| formula | case | functional | remark | result |
|---|---|---|---|---|
| single HfOBr2 sheet adopting the NbOI2 crystal structure | undistorted form, lattice and atoms fully relaxed | r2SCAN+rVV10 | not checked against measurements; it has no polar well | energy relative to the polar phase 0.0 meV per 8-atom cell |
| Janus monolayer TaOBrI of NbOI2 type with Br on top and I on the bottom | paraelectric reference structure, lattice constants of the ferroelectric phase | r2SCAN+rVV10 | not checked against measurements; it has no polar well | energy relative to the polar phase 0.0 meV per 8-atom cell |
| single TiOCl2 sheet adopting the NbOI2 crystal structure | paraelectric reference structure, lattice constants of the ferroelectric phase | r²SCAN | not checked against measurements | energy relative to the polar phase 267.60 meV per 8-atom cell |
| Janus monolayer NbOFCl of NbOI2 type with F on top and Cl on the bottom | energy minimum from a 1 × 1 cell search, on the polar lattice, sym. P2 | r2SCAN+rVV10 | not checked against measurements; only roughly relaxed, and may have returned to the polar or another known form | energy relative to the polar phase 1 meV per 8-atom cell; magnitude of the vacuum-level offset between its two sides 0.98 V; vertical distance between the topmost and bottommost atoms 3.51 Å |
| single HfOF2 sheet adopting the NbOI2 crystal structure | paraelectric reference structure, lattice constants of the ferroelectric phase | r2SCAN+rVV10 | not checked against measurements; it has no polar well | energy relative to the polar phase 0.0 meV per 8-atom cell |
| an NbOI2-type monolayer of HfOI2 | lowest form kept from a search in a 2×1 cell, on the polar form's lattice, space group Pmma | r2SCAN+rVV10 | not checked against measurements; it has no polar well; only roughly relaxed, and may have returned to the polar or another known form | energy relative to the polar phase 0.0 meV per 8-atom cell; magnitude of the vacuum-level offset between its two sides 0.00 V; vertical distance between the topmost and bottommost atoms 4.15 Å |
| Janus monolayer TaOClI of NbOI2 type with Cl on top and I on the bottom | paraelectric reference structure, lattice constants of the ferroelectric phase | GGA-PBEsol | not checked against measurements; it has no polar well | energy relative to the polar phase 0.0 meV per 8-atom cell |